Computed values

formula; space group; case; method; remark; closest zinc–nitrogen distance, charge state +1 [Å]; Zn displacement from the ideal lattice site, charge state +1 [Å]
monoclinic ScAl₇N₈; Cm, #8; Zn at the Al position, ordered compound, not a random alloy, Wyckoff site 2a, 4 × N at d_avg = 1.91 Å; DD-RSH-CAM; this charge state isn't settled; 2.01; 0.16